Calculated properties

When orthorhombic ordered Sn1.5Ge1.5N4 (Imm2) is calculated with rev-vdW-DF2, the computed energy gap is 0.70 eV.

When orthorhombic Sn2Se3 (Pnma) is calculated with DFT-r2SCAN (remark: doubtful), the average electron effective mass is 0.64 m_0.